* loss of one Sn atom from Sn(O2CH) to give O2CH in the gas phase: B2GP-PLYP-D3(BJ)//ωB97X-D3(BJ) (remark: not checked against measurements; an atom's spin-orbit lowering may be too small) bond dissociation energy at 0 K 4.27 eV